Computed values

Compound & Case & Method & Remark & Result \\
\hline
polar orthorhombic (Pca21) Hf0.5Zr0.5O2 with Sc on 6.25% of the cation sites and compensating vacancies on 1.56% of the O sites & (001) film at -2% biaxial strain, one quasi-random Hf15Zr15Sc2O63 cell, uniform polarization reversal with oxygen crossing the cation planes, through Pbcm & r2SCAN+rVV10 & this method missed its lab check; real films switch at far lower fields & intrinsic coercive field from the path's steepest slope (forward) 18.5 MV/cm; intrinsic coercive field from the path's steepest slope (backward) 18.7 MV/cm \\
polar orthorhombic (Pca21) ZrO2 with Ce on 6.25% of the cation sites & (111) film at +2% biaxial strain, one quasi-random Zr30Ce2O64 cell, uniform polarization reversal with the polar and spacer layers swapping roles & r2SCAN & not checked against measurements & switching barrier 19.4 meV per formula unit; energy of the reversed state relative to the start, with the dopants left in place 0.0 meV per formula unit; spontaneous polarization (half the charge switched along c) 42.6 μC/cm² \\